| Crystal | Symmetry | System | Theory | Remark | Result |
|---|---|---|---|---|---|
| gas-phase dissociative electron attachment e⁻ + ReO(NMe2) → Re(NMe2)⁻ + O | - | - | PBE0-D3(BJ)//ωB97X-D3(BJ) | not checked against measurements | thermodynamic threshold energy at 0 K 6.24 eV |
| single gas-phase pair of neutral B and Fe atoms | - | most stable electronic state found, E = 0 for the dissociated atoms | scalar-relativistic CCSD(T) | not checked against measurements | potential energy of interaction with the atoms 0.8 Å apart 49.47 eV; potential energy of interaction with the atoms 0.9 Å apart 27.61 eV; potential energy of interaction with the atoms 1 Å apart 15.15 eV; potential energy of interaction with the atoms 1.1 Å apart 7.997 eV; potential energy of interaction with the atoms 1.2 Å apart 3.840 eV; potential energy of interaction with the atoms 1.3 Å apart 1.196 eV |
| SiO2 in non-crystalline form | - | one Ne atom | transition-state theory on rev-vdW-DF2 on r2SCAN+rVV10 geometries | not checked against measurements; a learned potential made the glass; uncertain by an order of magnitude or more | log10 permeability in mol/(m s Pa) at 25 °C (dilute-gas limit, median of 5 cells) -21.0; log10 permeability in mol/(m s Pa) at 200 °C (dilute-gas limit, median of 5 cells) -18.3; log10 permeability in mol/(m s Pa) at 400 °C (dilute-gas limit, median of 5 cells) -16.9; log10 permeability in mol/(m s Pa) at 900 °C (dilute-gas limit, median of 5 cells) -15.5 |
| bare RuAl(110) | - | surface Ru atom (bonded to 6 Al and 4 Ru, and to O of the adsorbate; 0.1 Å above the adsorbate-free surface's top heavy atom) beside intact adsorbed CO2, coverage 1.00 per nm² | PBEsol ΔSCF on r2SCAN+rVV10 geometries | its lab check passed, but had no case like this | ΔEB(Ru 3d5/2) relative to the substrate line 0.19 eV |
| amorphous HfO2 surface at a coverage of 6.7 OH per nm² | - | Cl atom (bonded to Mo; accepting an H bond from O) of intact adsorbed MoO2Cl2, surface concentration Γ = 0.84 nm⁻² | r2SCAN ΔSCF on r2SCAN+rVV10 geometries | not checked against measurements; one small patch, and a learned potential made the glass | Cl 2p3/2 core-level shift (CLS) from the line of Cl bound to Mo in gas-phase MoO2Cl2 -3.40 eV; initial-state component of the Cl 2p3/2 binding energy shift with respect to Cl bound to Mo in gaseous MoO2Cl2 -2.18 eV; final-state contribution to the Cl 2p3/2 core-level shift relative to Cl bonded to Mo in gas-phase MoO2Cl2 -1.22 eV |
| amorphous In-Ga oxide (In:Ga = 1:1) | - | O atom (bonded to 3 In and 1 Ga; 3.16 Å from the defect) at an O vacancy holding one H (charge +1; as H on metal; the missing O was bonded to 1 In and 3 Ga; nearest metals Ga at 1.8 Å, In at 2.0 Å, Ga at 2.5 Å, Ga at 2.7 Å and Ga at 3.0 Å) | r2SCAN | such values missed their lab check; a learned potential made the glass | ¹⁷O C_Q 3.70 MHz; asymmetry ηQ of the quadrupole coupling tensor 0.76 |
| low-density non-crystalline InGaZnO4 (mass density 5.53 g/cm³) | - | In atom (neighbours O at 2.10, 2.10, 2.13, 2.18 and 2.21 Å; nearest metal Ga at 2.91 Å; 4.75 Å from the defect) at an O vacancy (charge +1; the missing O was bonded to 2 In and 1 Ga; nearest metals In at 2.0 Å, Ga at 2.0 Å, In at 2.7 Å, Ga at 2.9 Å and Zn at 3.3 Å) | HSE06 on r2SCAN geometries | a learned potential made the glass; this form is never the stable one in HSE06 | Ns↑ − Ns↓ in the atom's PAW sphere 0.003 electrons; p spin population ρp inside the atom's PAW sphere 0.002 electrons; d-orbital spin population in the atom's PAW sphere 0.001 electrons |
| amorphous indium gallium zinc oxide (In:Ga:Zn = 2:3:1 in atomic ratio) with interstitial hydrogen | - | avg. over sites | r2SCAN | a learned potential made the glass; not checked against measurements; in r2SCAN it would probably ionise first at some sites | Ea,min of a single metal-to-metal H hop, q = -1 0.92 eV |
| single gas-phase pair of neutral Li and Si atoms | - | different orbitals for different spins, lowest state found | scalar-relativistic r2SCAN | - | 2M_S at R = 0.25 Å 1; 2M_S at R = 0.3 Å 1; 2M_S at R = 0.35 Å 1; 2M_S at R = 0.4 Å 1; 2M_S at R = 0.45 Å 1; 2M_S at R = 0.5 Å 1 |
| cubic nickel monoaluminide | Pm-3m, No. 221 | suspended 1.15 nm diameter [110]-oriented nanowire, 36 atoms per unit cell, composition Al18Ni18 | r2SCAN | magnetic here, unlike the bulk, perhaps spuriously; functionals differ widely on its moments; its moments gain little, and may vanish with more k-points | N(EF) 0.611 states/(eV atom) |
| clean Cu(111) | - | reaction Hf(NEtMe)4 → C12H31HfN4* + H* (by C-H scission; Hf(NEtMe)4 = tetrakis(ethylmethylamido)hafnium) at a full inhibitor layer of pyridine (bound by pyridine → C5H4N* + ½ H2; 4.7 per nm²), less one molecule per cell,, surface cell area 1.48 nm² | r2SCAN+rVV10 | - | transition-state C–H distance (reacting atoms) 1.75 Å; transition-state H–Cu distance (reacting atoms) 1.60 Å; transition-state C–Cu distance (reacting atoms) 2.18 Å |
| gallium monoarsenide | - | Sr incorporated on the Ga sublattice (Sr_Ga), using elemental reference phases for the atomic chemical potentials | HSE06 | not checked against measurements | formation energy with the Fermi level at midgap 1.36 eV; favoured charge state with the Fermi energy at the middle of the band gap -1 e; defect formation energy at the valence band maximum (q = 0) 1.52 eV; defect formation energy at the valence band maximum (q = -1) 2.04 eV |
| elemental silicon | - | substitutional Ta dopant (Ta_Si), net spin moment: 1 μB for charge 0, 2 μB for charge -1 | HSE06 | such energies were too low in their lab check | vertical luminescence energy for conduction-band electron capture, initial defect charge 0 0.31 eV; vertical absorption energy for exciting an electron from the defect at charge -1 to the conduction band 0.38 eV; vertical transition energy for radiative hole capture, initial charge state -1 0.76 eV; optical ionization energy (vertical) for hole detrapping from charge 0 0.82 eV |
| β-trisilicon tetranitride | - | B–C complex (B_Si–C_N), charge +1, spin 1/2, on the N site with 3 Si at a mean 1.73 Å, about C1 symmetry, nucleus: Si with 4 N at 1.70 to 1.91 Å, 2.71 Å from the atom with the most spin | DD-PBE0 on HSE06 geometries | - | Voronoi spin population of the atom 0.010 electrons |
| O adatom on Mo(110) precovered with 11.4 O atoms per nm² | - | supercell area of 1.75 nm² | RPBE//rev-vdW-DF2 | the same calculation in rev-vdW-DF2 missed its lab check on clean surfaces; the layer rearranges into a lower form than its reference; the clean surface's cell may differ in width | coverage-induced change in adsorption energy from the clean surface (positive if weaker) 0.92 eV |
| cubic diamond (carbon) | - | substitutional Mo dopant (Mo_C), net spin moment: 1 μB for charge +1, 2 μB for charge 0 | HSE06 | - | configuration-coordinate difference ΔQ between the q = +1 and q = 0 equilibrium geometries 0.42 amu^½ Å; ΔR_max between charge states +1 and 0 0.04 Å |